Computed values

Crystal; Space group; Method; Remark; Result
In2AuAg; Fm-3m; DFT-PBEsol; doubtful: the cell is unstable against strain in DFT; "elastic stiffness c11 66.32 GPa; elastic stiffness c12 85.08 GPa; elastic stiffness c44 -8.02 GPa"
Pb3Nb2O8; R-3m; MACE-MPA-0 (machine-learned potential); doubtful: the cell is unstable against strain in DFT; "elastic stiffness c11 87.88 GPa; elastic stiffness c12 61.65 GPa; elastic stiffness c13 70.82 GPa; elastic stiffness c33 179.5 GPa; elastic stiffness c44 -3.36 GPa"
Ir4Ga3Ge; P4/mmm; DFT-PBEsol; doubtful: the cell is unstable against strain in DFT; "elastic stiffness c11 153.8 GPa; elastic stiffness c12 375.7 GPa; elastic stiffness c13 190.3 GPa; elastic stiffness c33 342.4 GPa; elastic stiffness c44 66.01 GPa"
AuCoP; P4/nmm; DFT-PBEsol; doubtful: the cell is unstable against strain in DFT; "elastic stiffness c11 19.77 GPa; elastic stiffness c12 308.1 GPa; elastic stiffness c13 160.7 GPa; elastic stiffness c33 256.5 GPa; elastic stiffness c44 -68.47 GPa"
SrPdBr6; R-3m; DFT-PBEsol; -; "elastic stiffness c11 10.02 GPa; elastic stiffness c12 6.09 GPa; elastic stiffness c13 12.78 GPa; elastic stiffness c33 49.00 GPa; elastic stiffness c44 15.10 GPa"
ZrZnIn; P63/mmc; DFT-PBEsol; doubtful: the cell is unstable against strain in DFT; "elastic stiffness c11 53.32 GPa; elastic stiffness c12 198.2 GPa; elastic stiffness c13 52.20 GPa; elastic stiffness c33 190.2 GPa; elastic stiffness c44 24.20 GPa"
Cd7Sn; Fm-3m; MACE-MPA-0 (machine-learned potential); -; "elastic stiffness c11 51.72 GPa; elastic stiffness c12 31.79 GPa; elastic stiffness c44 -1.72 GPa"
Lu2CN2O2; P63/mmc; PET-MAD-S 1.6 (machine-learned potential); -; "elastic stiffness c11 186.0 GPa; elastic stiffness c12 88.15 GPa; elastic stiffness c13 81.64 GPa; elastic stiffness c33 234.5 GPa; elastic stiffness c44 -4.38 GPa"